{"compound": "RhIrO4", "space_group": "Cmmm", "method": "GGA-PBE", "bulk modulus [GPa]": 250}